CaZnSi2O6 clinopyroxene, phosphorus at the silicon position; HSE06; (+/-) defect level above the top of the valence band: 4.72 eV; (+/-) defect level below the bottom of the conduction band: 1.45 eV
chalcopyrite BeGeP2, interstitial phosphorus; r2SCAN with HSE06 band edges; (+/0) defect level above the top of the valence band: 0.92 eV; (+/0) defect level below the bottom of the conduction band: 0.69 eV; (0/-) defect level above the top of the valence band: 1.02 eV; (0/-) defect level below the bottom of the conduction band: 0.59 eV